Calculated properties

Q: What does PBE0 give for a Ta-for-Zr substitution (Ta_Zr) in zirconium germanate (C2/c) (1 in 4)?
A: The calculated widest DOS gap near the Fermi level E_F is 3.677 eV, the calculated HOMO-LUMO gap is 2.570 eV, the net magnetic moment of the simulation cell (spin only) is 1 Bohr magnetons and the max. atomic spin moment m_s is 0.769 Bohr magnetons.

Task: estimate the r2SCAN result for Ge substituting for P in KNbP2O8 (C2/c) (1 in 8) (remark: doubtful).
Answer: calculated widest DOS gap near the Fermi level E_F 1.681 eV

Q: What does GW (G₀W₀@r2SCAN) give for Zn2CdTe3 (Cmc21)?
A: The calculated widest DOS gap near the Fermi level E_F is 2.092 eV and the calculated HOMO-LUMO gap is 2.092 eV.

Task: estimate the HSE06 result for a Ca-for-Na substitution (Ca_Na) in CsNaPH (P3m1) (1 in 9).
Answer: calculated widest DOS gap near the Fermi level E_F 1.075 eV, calculated HOMO-LUMO gap 0.283 eV and net magnetic moment of the simulation cell (spin only) 1 Bohr magnetons

Task: estimate the DD-RSH-CAM result for Mg substituting for Ti in baddeleyite-type TiO2 (P21/c) (1 in 8).
Answer: calculated widest DOS gap near the Fermi level E_F 1.500 eV, calculated HOMO-LUMO gap 1.150 eV, net magnetic moment of the simulation cell (spin only) 2 Bohr magnetons and max. atomic spin moment m_s 0.837 Bohr magnetons
Measurements on undoped TiO2 (phase not stated) find a band gap of 3.05 eV (at T above 800 K).

Task: estimate the HSE06 result for a neutral Br vacancy defect (Vac_Br) in Cs2TeCl4Br2 (I4/mmm) (36-atom cell).
Answer: calculated widest DOS gap near the Fermi level E_F 1.587 eV, calculated HOMO-LUMO gap 1.587 eV, net magnetic moment of the simulation cell (spin only) 1 Bohr magnetons and max. atomic spin moment m_s 0.343 Bohr magnetons

Task: estimate the HISS result for Ga3AlP2As2 (P-4m2).
Answer: calculated widest DOS gap near the Fermi level E_F 2.321 eV and calculated HOMO-LUMO gap 2.321 eV

Q: What does r2SCAN+rVV10 give for a Se-for-S substitution (Se_S) (site 6 of 8) in HfSn2PtS8 (P3m1) (1 in 24)?
A: The calculated widest DOS gap near the Fermi level E_F is 1.035 eV and the calculated HOMO-LUMO gap is 1.035 eV.